## (110) Ni2LaSiGe surface (I4mm), t_film = 4.1 Å
GGA-PBEsol results
electron work function: 3.85 eV